{"compound": "individual Ta adatom at the Ir(111) B-step with triangular microfacets", "method": "RPBE", "E(step foot) − E(terrace) [eV]": -0.844}
{"compound": "lone Mn adatom at a square-microfaceted A step on Rh(111)", "method": "RPBE", "E(step foot) − E(terrace) [eV]": -0.823}
{"compound": "single Bi adatom at a close-packed step of Al(100)", "method": "r²SCAN+rVV10", "E(step foot) − E(terrace) [eV]": -0.007}
{"compound": "a single Pt adatom at an A step (with a square microfacet) of Cu(111)", "method": "r²SCAN+rVV10", "remark": "the adatom is metastable, as it's lower once it enters or rearranges the surface", "E(step foot) − E(terrace) [eV]": -1.101}
{"compound": "individual Mo adatom at the Mg(0001) B-step with triangular microfacets", "method": "r²SCAN+rVV10", "remark": "the adatom is metastable, as it's lower once it enters or rearranges the surface; functionals disagree on its spin", "E(step foot) − E(terrace) [eV]": -0.871}
{"compound": "individual Ti adatom at the Co(0001) B-step with triangular microfacets", "method": "RPBE", "E(step foot) − E(terrace) [eV]": -0.435}
{"compound": "lone Hf adatom at an A-type step edge on the Hf(0001) surface", "method": "r²SCAN+rVV10", "remark": "the slab's magnetism may be an artefact", "E(step foot) − E(terrace) [eV]": -1.060}
{"compound": "a single Sn adatom at a B step (with a triangular microfacet) of Ru(0001)", "method": "PBEsol", "E(step foot) − E(terrace) [eV]": -0.755}